{"formula": "Ag2 Sn1 Te3", "sg": "#43", "xc": "GGA-PBEsol", "remark": "without LO-TO splitting", "highest phonon wavenumber at q = 0 (without LO–TO splitting) [cm⁻¹]": 188}
{"formula": "Ta3 W1", "sg": "#123", "xc": "HSE", "density of states within about 0.4 eV of the Fermi energy [states/eV per atom]": 0.895}
{"formula": "beta-PtO2", "sg": "Pnnm", "case": "(001) surface, 4.7 Å film", "xc": "r²SCAN", "vacuum work function [eV]": 5.6}
{"formula": "Se10 Sn3 V2", "sg": "#12", "case": "2D slab, 2 layers", "xc": "HSE06+D3(BJ)", "remark": "doubtful: this k-mesh is coarse for a metal", "vacuum work function [eV]": 6.1}